Simulation summary

When the reaction Mo(CO)6 → Mo(CO)5* + CO* at a full inhibitor layer of pivalic acid (bound by tBuCOOH → C5H9O2* + ½ H2; 3.9 per nm²) on clean TiN(100) surface (lateral cell area: 1.78 nm²) is calculated with rev-vdW-DF2//r²SCAN+rVV10 (remark: not checked against measurements; from a constrained structure, not a true saddle; the reference layer relaxed to a lower form), the transition-state level, with the zero of energy at the separated reactants is 5.88 eV and the change in transition-state energy on inhibition, inhibited minus uninhibited, most favourable site on each surface is 6.45 eV.

We ran rev-vdW-DF2//r²SCAN+rVV10 on the reaction AlMe2(OiPr) → AlC4H10O* + CH3* (AlMe2(OiPr) = isopropoxodimethylaluminium) at a full inhibitor layer of aniline (bound by aniline → C6H6N* + ½ H2; 2.7 per nm²), less one molecule per cell, on bare W(110) (1.48 nm² cell) (remark: not checked against measurements) and found that its transition-state level, with the zero of energy at the separated reactants is -1.72 eV, its E_a from the adsorbed state is 0.06 eV, its change in transition-state energy on inhibition, inhibited minus uninhibited, most favourable site on each surface is 0.83 eV and its reaction energy from the separated reactants to the adsorbed products is -2.06 eV.

When the reaction Ru(PhEt)(Et-chd) → Ru(PhEt)* + Et-chd* (Ru(PhEt)(Et-chd) = (1-ethyl-1,4-cyclohexadiene)(ethylbenzene)ruthenium) at a full inhibitor layer of acetic acid (bound by AcOH → C2H3O2* + ½ H2; 6.7 per nm²), less one molecule per cell, on clean Cu(111) (lateral cell area: 1.48 nm²) is calculated with rev-vdW-DF2//r²SCAN+rVV10 (remark: not checked against measurements; a surface atom is drawn up, over an unknown barrier; from a constrained structure, not a true saddle; the inhibitors move aside, over an unknown barrier), the transition-state level, with the zero of energy at the separated reactants is 2.61 eV, the E_a from the adsorbed state is 3.19 eV and the change in transition-state energy on inhibition, inhibited minus uninhibited, most favourable site on each surface is 2.40 eV.

When the reaction [C6H6N]* + LaCp3 → C5H5* + [C6H6N]La(C5H5)2 (LaCp3 = tris(cyclopentadienyl)lanthanum) at a full inhibitor layer of aniline (bound by aniline + OH* → C6H6N* + H2O; 4.2 per nm²) on amorphous HfO2 surface bearing 6.7 OH groups per nm² (lateral cell area: 1.19 nm²) is calculated with HSE06-D3(BJ)//r²SCAN+rVV10 (remark: not checked against measurements; from a constrained structure, not a true saddle; one patch of a glass that a learned potential made; the constraint may raise the top), the transition-state level, with the zero of energy at the separated reactants is 1.47 eV and the E_a from the adsorbed state is 2.40 eV.

We ran optB88-vdW//r²SCAN+rVV10 on the reaction MoO2Cl2 → MoO2Cl* + Cl* (opening one of the surface's Si-Ge bonds) on Si0.5Ge0.5(100), with OH on each dimer's Si and H on its Ge, on alternate sides of the row (1.22 nm² cell) (remark: r2SCAN+rVV10 missed its lab check on barriers; its electronic state is in doubt; one random arrangement of the alloy; other bonds change too) and found that its transition-state level, with the zero of energy at the separated reactants is -0.22 eV and its highest barrier measured from an on-path minimum is 1.10 eV.

We ran rev-vdW-DF2//r²SCAN+rVV10 on the reaction O-[C6H12BO2]* + MoO2Cl2 → O-MoO2Cl* + [C6H12BO2]Cl at a full inhibitor layer of pinacolborane (bound by HBpin + H* → BC6H12O2* + H2; 2.7 per nm²) on amorphous Al2O3 surface bearing 7.2 OH groups per nm² (lateral cell area: 1.11 nm²) (remark: not checked against measurements; an unconfirmed saddle; one patch of a glass that a learned potential made; the slab has a lower form) and found that its transition-state level, with the zero of energy at the separated reactants is 0.43 eV and its E_a from the adsorbed state is 0.93 eV.

When the reaction Mo(NMe2)3* + H2 → MoH(NMe2)2* + HNMe2 on β-Si3N4(0001) with 6.0 OH and 6.0 NH per nm², carrying the product of O-H* + Mo(NMe2)4 → O-Mo(NMe2)3* + HNMe2 (lateral cell area: 1.50 nm²) is calculated with rev-vdW-DF2//r²SCAN+rVV10 (remark: not checked against measurements; the precursor's own reaction is doubtful; the slab has a lower form), the transition-state level, with the zero of energy at the separated reactants is 1.08 eV, the reaction energy from the separated reactants to the adsorbed products is 0.35 eV, the ΔE, separated reactants → separated products is 0.80 eV and the product desorption energy is 0.45 eV.

We ran rev-vdW-DF2//r²SCAN+rVV10 on the reaction N-H* + MoO2Cl2 → N-MoOCl2(OH)* on θ-TaN(0001), with a full layer of NH in the places of the next N (0.89 nm² cell) (remark: r2SCAN+rVV10 missed its lab check on barriers; its electronic state is in doubt) and found that its transition-state level, with the zero of energy at the separated reactants is 0.38 eV.

We ran optB88-vdW//r²SCAN+rVV10 on the reaction [C3H9O3Si]* + HfCl4 → Cl* + [C3H9O3Si]HfCl3* at a full inhibitor layer of trimethoxy(propyl)silane (bound by Si(nPr)(OMe)3 → SiC6H15O3* + ½ H2; 1.4 per nm²), less one molecule per cell, on clean Co(0001) (lateral cell area: 1.47 nm²) (remark: not checked against measurements; a higher saddle may lie on the way; from a constrained structure, not a true saddle) and found that its transition-state level, with the zero of energy at the separated reactants is -2.20 eV.

We ran rev-vdW-DF2//r²SCAN+rVV10 on the reaction O-H* + HfCl4 → O-HfCl3* + HCl at a full inhibitor layer of (dimethylamino)trimethylsilane (bound by SiMe3(NMe2) + H* → SiC3H9* + C2H7N; 2.5 per nm²), less one molecule per cell, on alpha-cristobalite SiO2(101) with 4.9 surface hydroxyls per nm² present as single silanols (lateral cell area: 1.63 nm²) (remark: not checked against measurements; from a constrained structure, not a true saddle) and found that its transition-state level, with the zero of energy at the separated reactants is -0.30 eV, its E_a from the adsorbed state is 0.61 eV and its change in transition-state energy on inhibition, inhibited minus uninhibited, most favourable site on each surface is 0.33 eV.

We ran r²SCAN+rVV10 on the reaction HfCl4 → HfCl3* + Cl* at a full inhibitor layer of (dimethylamino)trimethylsilane (bound by SiMe3(NMe2) + H* → SiC3H9* + C2H7N; 2.8 per nm²) on wurtzite CoO(0001) with 5.7 bridging OH per nm² (a model of cobalt's native oxide) (1.40 nm² cell) (remark: not checked against measurements) and found that its transition-state level, with the zero of energy at the separated reactants is 1.08 eV, its E_a from the adsorbed state is 1.42 eV and its change in transition-state energy on inhibition, inhibited minus uninhibited, most favourable site on each surface is 3.84 eV.

We ran r²SCAN+rVV10 on the reaction [C4H9S]* + MoO2(acac)2 → acac* + [C4H9S]MoO2(acac) (MoO2(acac)2 = bis(acetylacetonato)dioxomolybdenum) at a full inhibitor layer of butanethiol (bound by BuSH → C4H9S* + ½ H2; 5.9 per nm²), less one molecule per cell, on clean Mo(110) (lateral cell area: 1.54 nm²) (remark: not checked against measurements; from a constrained structure, not a true saddle; the top may be a constrained point on the way into the layer) and found that its transition-state level, with the zero of energy at the separated reactants is 2.09 eV.

When the reaction CCTBA → C12H9Co2O6* + H* (by C-H scission; CCTBA = dicobalt hexacarbonyl tert-butylacetylene) at a full inhibitor layer of butanethiol (bound by BuSH → C4H9S* + ½ H2; 5.7 per nm²) on clean Ru(0001) (lateral cell area: 1.57 nm²) is calculated with optB88-vdW//r²SCAN+rVV10 (remark: not checked against measurements; a surface atom is drawn up, over an unknown barrier; from a constrained structure, not a true saddle), the transition-state level, with the zero of energy at the separated reactants is 5.46 eV, the E_a from the adsorbed state is 6.38 eV and the change in transition-state energy on inhibition, inhibited minus uninhibited, most favourable site on each surface is 11.04 eV.

We ran optB88-vdW//r²SCAN+rVV10 on the reaction Mo(CO)6 → Mo(CO)5* + CO* on clean (111) face of CoSi2 exposing a Si-Co-Si triple layer (lateral cell area: 1.10 nm²) (remark: r2SCAN+rVV10 missed its lab check on barriers; a higher saddle may lie on the way; other bonds change too) and found that its transition-state level, with the zero of energy at the separated reactants is -0.07 eV.

We ran r²SCAN+rVV10 on the reaction Hf(NMe2)4 → Hf(NMe2)3* + NMe2* (Hf(NMe2)4 = tetrakis(dimethylamido)hafnium) at a full inhibitor layer of aniline (bound by aniline + OH* → C6H6N* + H2O; 4.9 per nm²) on hydroxylated wz-ZnO(0001) slab with a bridging OH surface density of 5.6 nm⁻² (lateral cell area: 1.44 nm²) (remark: not checked against measurements; from a constrained structure, not a true saddle; the polar slab has an unscreened field) and found that its transition-state level, with the zero of energy at the separated reactants is 7.10 eV, its E_a from the adsorbed state is 7.80 eV and its change in transition-state energy on inhibition, inhibited minus uninhibited, most favourable site on each surface is 10.12 eV.

When the reaction O-H* + Ru(EtCp)2 → O-Ru(EtCp)* + EtCpH (Ru(EtCp)2 = bis(ethylcyclopentadienyl)ruthenium) at a full inhibitor layer of acetylacetone (enol) (bound by Hacac + OH* → C5H7O2* + H2O; 2.5 per nm²), less one molecule per cell, on model ruthenium native oxide, disordered RuO2 on Ru(0001), OH density 3.8 per nm² (lateral cell area: 1.57 nm²) is calculated with rev-vdW-DF2//r²SCAN+rVV10 (remark: not checked against measurements; from a constrained structure, not a true saddle; its electronic state is in doubt; one patch of a glass that a learned potential made), the transition-state level, with the zero of energy at the separated reactants is 1.24 eV, the E_a from the adsorbed state is 2.35 eV and the change in transition-state energy on inhibition, inhibited minus uninhibited, most favourable site on each surface is 0.78 eV.